Calculated properties

r2SCAN+rVV10 gives a T-phase (P42/nmc) Hf0.5Zr0.5O2 (100) film with 8 layers of metal ions and vacuum on both sides (indexed with a = 3.6 Å, b = 3.6 Å, c = 5.2 Å, Hf and Zr on alternating planes, each surface with 3 × (2 F in place of one O) per 37 Å²) (remark: not checked against measurements; it may have no barrier to the lower form; only metastable) a tensile surface stress along the 5.18 Å in-plane lattice vector (compression negative) of 2.26 N/m, a surface stress f⊥ (perpendicular to the 5.18 Å cell edge, positive for tension) of -0.22 N/m and an absolute in-plane shear surface stress parallel to the 5.18 Å cell edge of 0.22 N/m.